Calculated properties

Formula; Space group; System; Functional; Remark; Result
second transition state in the aqueous cleavage of the Ga-O bond of Ga(OH)2(H2O)-OIn(OH)2(H2O) (a cluster model of an oxide of In, Ga, Zn or Sn, such as IGZO or ITO) by HF with H3O⁺; -; "3 further explicit waters, etchant at 1 mol/L, its parts already together, a path on which the metal first binds the new group; at this point: Ga-O breaks"; ωB97M-V/SMD//B3LYP-D4; -; "Ga-O Wiberg bond order (bond to the leaving group) 0.09; intrinsic atomic orbital charge on the central Ga 1.38 e; intrinsic atomic orbital charge on the leaving O -0.93 e"
the reaction Si3H8* → SiH3SiH2* + SiH3* on Si-terminated C54-TiSi2(111) precovered with 10.3 CH3 per nm²; -; 1.36 nm² cell; optB88-vdW//rev-vdW-DF2; "the same calculation in rev-vdW-DF2 missed its lab check on clean surfaces' barriers; the layer has a lower arrangement that the search missed; the surface itself rearranges; may include a further rebuilding of the surface; only an estimate, as no saddle converged"; energy of the transition state relative to the gas-phase reactant 2.40 eV
amorphous In-Zn-O with In:Zn = 2:1; -; "Zn atom (neighbours O at 1.94, 1.95 and 1.99 Å; H at 1.80 Å; nearest metal Zn at 2.92 Å; 1.8 Å from the defect) at an O vacancy holding one H (charge -1; as H on metal; the missing O was bonded to 2 In and 2 Zn; nearest metals Zn at 1.8 Å, In at 1.8 Å, Zn at 2.3 Å, In at 2.3 Å and Zn at 3.3 Å)"; LAK ΔSCF on r²SCAN geometries; "not checked against measurements; a learned potential made the glass; the structure isn't a minimum in HSE06; it may ionize in a larger cell; metals trap two of the electrons, and in HSE06 such forms are almost never as stable as charge +1; without the cell's charged background, about 0.2 eV higher per unit of positive charge"; core-level Zn 2p binding-energy shift (relative to its element's mean in the defect-free film) 0.09 eV
2H-aluminum nitride; -; magnesium substituting for aluminum neighboring a hydrogen interstitial defect, μ_tot(q = 0) = 0 μB, μ_tot(q = -1) = 1 μB, q = -1 in a metastable atomic configuration; DD-r²SCAN; "one charge is never the lowest (negative U); one vibration describes it poorly; such values missed their lab check"; "Huang Rhys factor (charge 0, from the geometry of charge -1) 20; effective phonon energy (charge 0, along the 0/-1 configuration coordinate) 203 meV; effective phonon energy (charge -1, along the 0/-1 configuration coordinate) 76 meV; emission width at 0 K (hole capture at charge -1) 0.93 eV"
In-substituted Pbca ZrO2 (antipolar orthorhombic), In/(all cations) = 6.25%, compensating O vacancy site fraction = 1.56%; -; lattice-matched to the polar phase's (111) plane under +2% biaxial strain, own minimum-energy orientation, cation disorder from a single Zr30In2O63 SQS; r²SCAN+rVV10; not checked against measurements; energy relative to the polar Pca21 film -1.4 meV per formula unit
Si(100)-(2×1) slab fully H-capped at the dimers, one H per dimer atom; -; etch step I(g) → I (on its neighbour Si), with the surface's Si-Si (the named bond) parted, and Si-H formed (the first reaction of I• near the Si-Si dimer bond of (*Si)2(*SiH)SiI), simulation cell with a 1.18 nm² cross-section parallel to the surface; r²SCAN+rVV10; "not checked against measurements; without the halogen atom's spin-orbit coupling"; reaction energy (from the separated reactants to the product) -0.90 eV
rhombohedral BTO; -; bismuth substituting for titanium; G₀W₀@r²SCAN + r²SCAN relaxation energies; "spin-orbit coupling matters here, and is left out; the host's gap is unsure; not converged with the cell's size; not checked against measurements"; transition level above valence band (+1/-1) 2.02 eV
amorphous phase of La2Si2O7; -; reaction La-O + HBr → La-Br + H-O of one molecule with one La-O bond, arithmetic mean across 3 typical bonds; r²SCAN on r²SCAN+rVV10 geometries; "the same calculation in r2SCAN+rVV10 missed its lab check on reaction energies; a learned potential made the glass; the search is unsure in glasses with a metal; at some sites the attacked bond doesn't fully break; at some sites it includes a lasting rearrangement of the glass"; reaction energy (from the free gas and the empty glass, negative if favourable) 0.66 eV
reaction Mo(N(CH3)2)* → Mo* + N(CH3)2* on Mo/Si-terminated tetragonal MoSi2(110); -; -; r²SCAN+rVV10//rev-vdW-DF2; the same calculation in rev-vdW-DF2 missed its lab check; activation barrier from the adsorbed reactant 1.06 eV
EtSH adsorbed on α-quartz SiO2(0001) with 9.7 F per nm²; -; undissociated, 0.70 molecules/nm²; rev-vdW-DF2//r²SCAN+rVV10; not checked against measurements; adsorption energy (negative if bound) -0.24 eV
AlBr2I adsorbed on Al-terminated D023-ZrAl3(110); -; -; rev-vdW-DF2; this method missed its lab check on binding energies; "harmonic free energy of adsorption at 10 Pa (200 °C) -1.13 eV; harmonic free energy of adsorption at 10 Pa (300 °C) -0.87 eV; harmonic free energy of adsorption at 10 Pa (400 °C) -0.60 eV"
the aqueous equilibrium [Au(C2H3N3)(H2O)3]³⁺ + C2H3N3 ⇌ [Au(C2H3N3)2(H2O)2]³⁺ + H2O; -; ligand, in any protonation state: 1,2,4-triazole; r²SCAN-D4/SMD//B3LYP-D4 with no outer waters; "the same calculation in ωB97M-V/SMD missed its lab check; the method's mean absolute error on like measurements is 10.1 log units"; log10 of the binding constant at 25 °C 13.2
diplatinum silicide (Pt2Si); I4/mmm; free-standing [100] nanowire (d = 1.09 nm), 24-atom Pt16Si8 repeat unit, axial transport at 300 K; RPBE on rescaled r²SCAN geometries; not checked against measurements; "ballistic conductance 8.24 G₀; ballistic conductance per cross-sectional area 0.662 ×10¹⁵ S/m²; ratio to the bulk's ballistic conductance per area 1.36; ratio to the bulk's conductivity (at the same constant relaxation time) 0.647"
molybdenum (Mo); Im-3m; ordered alloy with silver at a site fraction x = 1/16 on the molybdenum sublattice, Mo15Ag cell in Pm-3m, no net charge, uniaxial-stress tension in [100], other stress components zero; PBEsol; -; "true tensile stress (at 1% tensile strain) 3.06 GPa; true tensile stress (at 2.5% tensile strain) 7.30 GPa; true tensile stress (at 5% tensile strain) 13.5 GPa; true tensile stress (at 7.5% tensile strain) 18.3 GPa; true tensile stress (at 10% tensile strain) 21.3 GPa; true tensile stress (at 11.2% tensile strain) 21.9 GPa"
bare α-Al2O3(0001); -; "O atom (bonded to C; one of 3 alike) of intact adsorbed dicobalt hexacarbonyl tert-butylacetylene, coverage 0.73 per nm²"; r²SCAN ΔSCF on r²SCAN+rVV10 geometries; "its lab check passed, but had no case like this; a bond of the surface opens; less sure, as electrons probably drifted into a level that the hole pulls down"; "core-level O 1s binding energy (from the vacuum level of the adsorbate-free surface, calibrated to one measured line) 539.49 eV; core-level O 1s binding-energy shift (relative to the substrate's own line) 4.15 eV; final-state (screening) part of the O 1s shift (relative to the substrate's own line) -0.10 eV"
Al7BN8; Cm; tantalum interstitial defect, alloy with an ordered atomic arrangement; r²SCAN; the guest may have taken a host atom's site; "Bader charge of the Ta atom (defect charge +3) 2.40 e; Bader charge of the Ta atom (defect charge +2) 2.08 e"
amorphous Ga-Zn-O with Ga:Zn = 1:1; -; "Ga atom (neighbours O at 1.77, 1.82 and 1.88 Å; H at 1.60 Å; nearest metal Zn at 2.93 Å; 1.59 Å from the defect) at an O vacancy holding one H (charge +1; as H on metal; the missing O was bonded to 2 Ga and 1 Zn; nearest metals Ga at 1.6 Å, Ga at 2.0 Å, Zn at 2.5 Å, Zn at 3.1 Å and Zn at 3.3 Å)"; HSE06 on r²SCAN geometries; "such values missed their lab check; a learned potential made the glass; the sign means little, as η is near 1"; "quadrupole coupling C_Q of ⁷¹Ga -13.6 MHz; field-gradient asymmetry η 0.91"
a-InGaZnO (In:Ga:Zn = 1:1:4); -; "O atom (bonded to 2 In and 2 Zn; 3.26 Å from the defect) at an O vacancy holding one H (charge -1; as H on metal; the missing O was bonded to 1 In and 3 Zn; nearest metals Zn at 1.7 Å, Zn at 1.9 Å, Zn at 2.0 Å, In at 2.4 Å and Zn at 3.6 Å)"; HSE06 on r²SCAN geometries; "such values missed their lab check; a learned potential made the glass; it may ionize in a larger cell; metals trap two of the electrons, and in HSE06 such forms are almost never as stable as charge +1; includes a lasting rearrangement of the glass"; quadrupole coupling C_Q of ¹⁷O -2.09 MHz
amorphous Ga-Zn-O with Ga:Zn = 2:1; -; "O atom (bonded to 2 Ga and 1 Zn; 3.73 Å from the defect) at an O vacancy holding one H (charge -1; as H on metal; the missing O was bonded to 2 Ga and 2 Zn; nearest metals Ga at 1.6 Å, Ga at 2.1 Å, Zn at 2.4 Å, Zn at 3.3 Å and Zn at 3.4 Å)"; r²SCAN; "such values missed their lab check; a learned potential made the glass; metals trap two of the electrons; includes a lasting rearrangement of the glass"; "quadrupole coupling C_Q of ¹⁷O 4.62 MHz; field-gradient asymmetry η 0.29"
amorphous Ga-Zn-O with Ga:Zn = 1:2; -; O atom (neighbours Ga at 1.87 Å (which has 4 O), Zn at 1.95 Å (4 O), Zn at 2.01 Å (4 O), Zn at 2.05 Å (4 O)), pristine, quenched model 1, 1 eV broadening, energies calibrated against the measured ZnO peak; LAK with a full core hole on r²SCAN geometries; "not checked against measurements; a learned potential made the glass"; "peak cross-section of the O K-edge absorption (1st of 2 peaks) 1.17 Mb; peak cross-section of the O K-edge absorption (2nd of 2 peaks) 0.40 Mb"
Cu at the fcc Al Σ19(331)[1-10] symmetric tilt grain boundary; -; solute swapped for an Al atom 1.3 Å from the plane of the boundary, one per 0.87 nm² of boundary area; r²SCAN; this method missed its lab check; segregation energy from a substitutional site in bulk Al (negative if bound) -0.24 eV
copper dialuminide (CuAl2); I4/mcm; C16-type structure, tensile axis [110], uniaxial stress state; r²SCAN; "the structure may change to another form before the highest stress; past the first instability in r2SCAN"; transverse strain (perpendicular to the load and to [001], at 27.5% tensile strain) -11.1 %
bare NiAl(110) surface; -; ordered monolayer of the phosphonic acid C8H19O3P (R-PO(OH)2 → RPO3* + H2, R = octyl), areal density 4.33 nm⁻², 1-molecule supercell; rev-vdW-DF2; "this kind of calculation missed its lab check; such changes were mostly too negative"; change in work function on coating -2.04 eV
Al-substituted Pbca HfO2 (antipolar orthorhombic), Al/(all cations) = 12.5%, compensating O vacancy site fraction = 3.12%; -; lattice-matched to the polar phase's (001) plane under +2% biaxial strain, own minimum-energy orientation, cation disorder from a single Hf28Al4O62 SQS; r²SCAN; not checked against measurements; "shortest edge of the pseudocubic cell 4.901 Å; middle edge of the pseudocubic cell 5.082 Å; longest edge of the pseudocubic cell 5.383 Å"